CrB-type CaSi (Cmcm), -2% strain applied along the [100] axis / SevenNet-0 (machine-learned potential) / energy relative to the unstrained cell 1.983 meV/atom / uniaxial stress, positive in tension -1.275 GPa
half-Heusler ZrPtSn, under uniaxial strain of +3% in the [001] direction, other dimensions fixed / DFT (PBEsol) / energy relative to the unstrained cell 11.99 meV/atom / uniaxial stress, positive in tension 6.229 GPa
GeS2 (P3121), -0.75% biaxial strain in the (0001) plane / CHGNet 0.3.0 (machine-learned potential) / energy relative to the unstrained cell 0.248 meV/atom / mean in-plane stress, positive in tension -0.211 GPa
Al3NPAs (Imm2), (001) plane strained biaxially by -1% / PET-OMat-S (machine-learned potential) / energy relative to the unstrained cell 1.736 meV/atom / mean in-plane stress, positive in tension -1.472 GPa
delafossite CuAlO2 (R-3m), -3% (11-20) biaxial strain, out-of-plane dimension fixed / DFT (PBEsol) / energy relative to the unstrained cell 33.49 meV/atom / mean in-plane stress, positive in tension -18.89 GPa
Fe2Si (P-3m1), +2.25% shear strain between [0001] and [11-20] / HSE06 hybrid DFT (remark: doubtful) / energy relative to the unstrained cell -4.610 meV/atom / shear stress -4.028 GPa
Cu5In (C2/m), +3% (001) biaxial strain, out-of-plane dimension fixed / r2SCAN meta-GGA (remark: doubtful: two programs disagree under PBEsol) / energy relative to the unstrained cell 20.59 meV/atom
V2Ni (Fmmm), (010) plane strained biaxially by -1% / PET-OMat-S (machine-learned potential) / energy relative to the unstrained cell 2.041 meV/atom / mean in-plane stress, positive in tension -2.811 GPa
MgBi2Te4 (R-3m), [0001]–[1-100] shear strain: +3.6% / rVV10 / energy relative to the unstrained cell 3.125 meV/atom / shear stress 0.841 GPa
TaPtSe3Te (Cm), (100) plane strained biaxially by -2.4% / r2SCAN+D3(BJ) / energy relative to the unstrained cell 11.23 meV/atom / mean in-plane stress, positive in tension -3.269 GPa
ε-Bi2O3 (Pccn), (100) plane strained biaxially by +3% / MACE-MPA-0 (machine-learned potential) (remark: doubtful: it relaxed to a cell whose proportions differ from the given one's by over 8%) / energy relative to the unstrained cell 8.529 meV/atom / mean in-plane stress, positive in tension 2.141 GPa
C2BiO3 (C2/m), (100) plane strained biaxially by -2.4% / r2SCAN+D3(BJ) / energy relative to the unstrained cell 7.390 meV/atom / mean in-plane stress, positive in tension -3.688 GPa
zinc blende ZnSe (F-43m), -0.5% strain applied along the [110] axis / Stillinger-Weber (force field) / energy relative to the unstrained cell 0.128 meV/atom / uniaxial stress, positive in tension -0.340 GPa
Hf2SnS4Se2 (P-3m1), [0001]–[1-100] shear strain: +1.8% / r2SCAN+D3(BJ)-ATM / energy relative to the unstrained cell 0.168 meV/atom / shear stress 0.121 GPa
TiCo2Ga (Fm-3m), +1.5% biaxial strain in the (001) plane / SevenNet-l3i5 (machine-learned potential) / energy relative to the unstrained cell 1.141 meV/atom / mean in-plane stress, positive in tension 1.123 GPa
layered hexagonal MgMoN2, (10-10) plane strained biaxially by -1.5% / r2SCAN meta-GGA / energy relative to the unstrained cell 8.696 meV/atom / mean in-plane stress, positive in tension -9.540 GPa
Sb3Se2 (R-3m), (0001) plane strained biaxially by -3.6% / r2SCAN meta-GGA (remark: doubtful) / energy relative to the unstrained cell 16.83 meV/atom
PbSnSSe (R3m), (0001) plane strained biaxially by +2.4% / DFT-LDA / energy relative to the unstrained cell 7.604 meV/atom / mean in-plane stress, positive in tension 2.006 GPa
Ge13C (I-4m2), (001) plane strained biaxially by +2% / HSE06 hybrid DFT / energy relative to the unstrained cell 7.786 meV/atom / mean in-plane stress, positive in tension 2.861 GPa
BaCu2GeSe4 (I222), -0.75% biaxial strain in the (001) plane / DFT (PBEsol) / energy relative to the unstrained cell 0.635 meV/atom / mean in-plane stress, positive in tension -0.548 GPa
In2Ga2AsSb3 (Pmm2), -2% biaxial strain in the (100) plane / SevenNet-0 (machine-learned potential) / energy relative to the unstrained cell 4.759 meV/atom / mean in-plane stress, positive in tension -1.208 GPa
SiC (Imm2), (010) plane strained biaxially by +1.5% / CHGNet 0.3.0 (machine-learned potential) / energy relative to the unstrained cell 5.747 meV/atom / mean in-plane stress, positive in tension 5.625 GPa
LiIrSe2 (R-3m), (11-20) plane strained biaxially by +1.5% / PET-OMAD-S (machine-learned potential) / energy relative to the unstrained cell 2.303 meV/atom / mean in-plane stress, positive in tension 1.328 GPa
ZrSe2I2 (C2/m), (001) plane strained biaxially by +2% / vdW-DF2 / energy relative to the unstrained cell 4.805 meV/atom / mean in-plane stress, positive in tension 1.060 GPa
MgZn2O3 (P3m1), (0001) plane strained biaxially by +2% / PET-OMAD-S+D3(BJ) (machine-learned potential) / energy relative to the unstrained cell 6.928 meV/atom / mean in-plane stress, positive in tension 4.717 GPa
chalcopyrite CuBSe2, (001) plane strained biaxially by +1% / r2SCAN meta-GGA / energy relative to the unstrained cell 1.420 meV/atom / mean in-plane stress, positive in tension 1.330 GPa
Ba3HfZrTiO9 (P3m1), (0001) plane strained biaxially by +2% / DFT (PBEsol) / energy relative to the unstrained cell 11.12 meV/atom / mean in-plane stress, positive in tension 6.313 GPa
Ba2ZrTiO6 (Fm-3m), under uniaxial strain of +1.5% in the [111] direction, other dimensions fixed / rigid-ion Morse (force field) / energy relative to the unstrained cell 2.905 meV/atom / uniaxial stress, positive in tension 4.474 GPa
beta-HgS (F-43m), +3% biaxial strain in the (001) plane, other dimensions held / LDA+SOC / energy relative to the unstrained cell 18.05 meV/atom / mean in-plane stress, positive in tension 3.748 GPa
BaSr2ZnSi2O8 (P-3m1), -2.25% (11-20) biaxial strain, out-of-plane dimension fixed / rigid-ion Morse (force field) / energy relative to the unstrained cell 10.76 meV/atom / mean in-plane stress, positive in tension -6.122 GPa
ZrMo2O8 (Pmn21), +1% strain applied along the [001] axis / PET-MAD-S 1.6 (machine-learned potential) / energy relative to the unstrained cell 0.460 meV/atom / uniaxial stress, positive in tension 0.820 GPa
Sc2TeS (R3m), -2% biaxial strain in the (11-20) plane / HSE06 hybrid DFT / energy relative to the unstrained cell 10.05 meV/atom / mean in-plane stress, positive in tension -3.929 GPa